First-principles data

a Ge dangling bond (backed by three Ge) near the interface of GeO2 on Ge(001), 1.5 Å into the Ge from interface 2, total charge +1, reaction: Ge-H + H in a bond of the channel → bare Ge + H2 by HISS (remark: one path at one site in one model; an end point may not be fully relaxed; not checked against measurements) => energy of the initial state with respect to a lone neutral dangling bond, a free H2 molecule and a hole at the Ge VBM -0.02 eV
a Ge dangling bond (backed by three Ge) near the interface of Al2O3 on Ge(001), 0.6 Å into the Ge from interface 2, the lower (001) face of Ge against Al2O3, total charge +1, reaction: Ge-H + H in a bond of the channel → bare Ge + H2 by HISS (remark: one path at one site in one model; an end point may not be fully relaxed; the path dips below its start; the reactants have a lower arrangement; not checked against measurements) => energy of the initial state with respect to a lone neutral dangling bond, a free H2 molecule and a hole at the Ge VBM 0.21 eV
a Si dangling bond (backed by two O and one Ge) near the interface of SiO2 on Ge(001), 1.1 Å into the amorphous SiO2 from interface 2, total charge +1, reaction: Si-H + H in a bond of the channel → bare Si + H2 by HISS (remark: one path at one site in one model; the bonds that change differ from those named; the same calculation in HSE06 missed its lab check) => energy of the initial state with respect to a lone neutral dangling bond, a free H2 molecule and a hole at the Ge VBM -1.03 eV, final-state energy EFS measured from the separated neutral dangling bond, gas-phase H2 and hole at the top of the Ge valence band -1.34 eV